Simulation summary

C7H8N4O in P21
functional: HSE06+D3(BJ)
remark: doubtful: it relaxed to a cell whose proportions differ from the given one's by over 8%
mean electron mass: 7.55 m_e